First-principles data

Within DFT-r2SCAN, the recoil ejection of F from the surface of amorphous HfO2 with 6.7 OH per nm², then modified (added HF: 0.8 per nm²) (kick along the outward normal to the F atom, which has 1 F-Hf bond to the surface and lies 0.48 Å below the highest atom, 1.19 nm² cell at 0 K) (remark: not checked against measurements; a learned potential made the glass) is found to have an unrelaxed binding energy of F (cost of removal as a neutral atom, all atoms fixed) of 7.36 eV.